Calculated properties

When BaCdMoO8W (No. 82) is calculated with DFT (PBEsol), the electron band mass is 0.89 m₀.
We ran DFT (PBE) on a nanosheet of BiSbSeTe2 (ε_biax = -3% in plane) and found that its electron band mass is 0.10 m₀.
When Bi3AlO6 (R3) is calculated with DFT (PBE), the electron band mass is 1.56 m₀.
When Hf3SnO8 (hafnium tin oxide) (No. 25) is calculated with DFT (PBE), the electron band mass is 0.45 m₀.
We ran DFT (PBE) on KLaZr2O6 (potassium lanthanum zirconium oxide) (No. 123) and found that its electron band mass is 0.58 m₀.
When Mg4ZrSnO8 (magnesium zirconium tin oxide) (No. 10) is calculated with DFT (PBEsol), the electron band mass is 0.41 m₀.
We ran DFT-LDA on ordered Mg0.375Cd0.625Te (No. 38) (Amm2-type order, 54% pairs of dissimilar atoms) and found that its electron band mass is 0.10 m₀.
We ran DFT (PBEsol) on cubic zirconium oxide (No. 225) and found that its electron band mass is 0.77 m₀.